compound & space group & system & theory & remark & lowest principal elastic dipole moment at charge 0 (positive sign: defect expands the lattice) [eV] & P$_2$ (q = 0), elastic dipole tensor eigenvalue with P$_1$ ≤ P$_2$ ≤ P$_3$ (positive for expansion) [eV] & highest principal component of the elastic dipole tensor, P$_{max}$ (charge state 0, positive for expansion of the host) [eV] \\
\hline
diamond cubic elemental silicon & - & complex of a substitutional N dopant and a substitutional Sn dopant, in its lowest form at each charge & DD-r²SCAN & - & -11.1 & -11.1 & 0.9 \\
4H-carborundum & P6$_3$mc, no. 186 & complex of a B atom occupying a Si lattice site and a F atom occupying a C lattice site, in its lowest form at each charge & HSE & not checked against measurements & -19.2 & 5.4 & 7.5 \\